Calculated properties

Crystal  Symmetry  Functional  Result
Ti2W2CN  Imm2  r2SCAN  volumetric mass density 11.04 g/cm³; mean nearest-neighbour distance 2.050 Å; cell parameter a 4.215 Å; lattice parameter b 4.333 Å; c 8.062 Å; mean distance d_avg of the 3 nearest atoms from the W site 2.146 Å
ZrHfCN  I4̄m2  r2SCAN  volumetric mass density 9.975 g/cm³; mean nearest-neighbour distance 2.295 Å; cell parameter a 4.610 Å; c 9.264 Å; mean distance d_avg of the 6 nearest atoms from the Zr site 2.309 Å